Computed values

* SrSc2O4 (C2/m): HISS+SOC calculated smallest direct gap 5.803 eV
* intermetallic ZrGaTl2 (I4/mmm, No. 139): PET-OMAD-S (machine-learned potential) formation energy -0.12 eV/atom
* intermetallic Ta2Mn3Be (R-3m, No. 166): r²SCAN formation energy -0.06 eV/atom
* HfSiC2 (Pmc21, No. 26), under biaxial strain of -3.6% in the (001) plane, other dimensions fixed: HSE06 calculated band gap 0.83 eV
* BiSb3STe5 (Pm, No. 6), -1.2% uniaxial deformation along [001]: rVV10 (remark: doubtful: the gap is so narrow that the bands may be crossed or inverted) calculated smallest direct gap 0.078 eV
* CsCl-type FeSi, biaxially strained by +1% in the (110) plane: PBEsol volume 10.3 Å³/atom
* lithium silver aluminum sulfide LiAgAl2S4 (I-42m, No. 121): r²SCAN mean electronic relative permittivity 4.625, long-wavelength refractive index (mean over directions) 2.151, birefringence (extraordinary less ordinary index) 0.033
* ordered Mg0.75Zn0.25S0.75Te0.25 (R3m, No. 160): PBEsol+U volume 23.8 Å³/atom
* ordered Mg0.5Zn0.5Te (Pmc21, No. 26), biaxially strained by +2.4% in the (100) plane: CHGNet 0.3.0 (machine-learned potential) volume 32.4 Å³/atom
* Li3PS3 (R3m, No. 160): HSE06 formation energy -0.99 eV/atom
* intermetallic Ti3Co (Immm, No. 71): r²SCAN longest distance from Ti to its first shell of neighbours 3.251 Å
* hafnium tantalum boride HfTaB4 (Pmmm, No. 47): PBEsol bulk modulus 289 GPa
* Cs4HFBr2 (P2/m, No. 10): PBEsol volume 36.4 Å³/atom
* intermetallic La4Au2Zn3Ag3 (Fmm2, No. 42): rev-vdW-DF2 (remark: doubtful: it includes the strain energy of another functional's geometry) formation energy -0.51 eV/atom
* Zn2Ga2O5 (R3m), -3% biaxial strain in the (10-10) plane: PBEsol energy relative to the unstrained cell 13.67 meV/atom, mean in-plane stress, positive in tension -6.646 GPa
* calcium magnesium hydride CaMg2H6 (P4/mmm, No. 123), under biaxial strain of +2.4% in the (110) plane, other dimensions fixed: r²SCAN energy relative to the unstrained cell 4.893 meV/atom, mean in-plane stress, positive in tension 2.650 GPa